- Fr2ReCl6 in Fm-3m: r2SCAN+rVV10 avg. Bader charge (Fr) 0.89 e, avg. Bader charge (Re) 1.82 e, avg. Bader charge (Cl) -0.60 e
- K2MgNpO6 in Fm-3m: DFT-r2SCAN avg. Bader charge (K) 0.85 e, avg. Bader charge (Mg) 1.77 e, avg. Bader charge (Np) 2.90 e, avg. Bader charge (O) -1.06 e
- La2N5W2 in P4/mmm: DFT-r2SCAN heat of formation -1.22 eV atom⁻¹
- Sr2Mg5Zn5 in Pmmm: DFT-r2SCAN reflectance at a wavelength of 450 nm 66 %, reflectance at a wavelength of 550 nm 69 %, reflectance at a wavelength of 633 nm 72 %, reflectance at a wavelength of 650 nm 71 %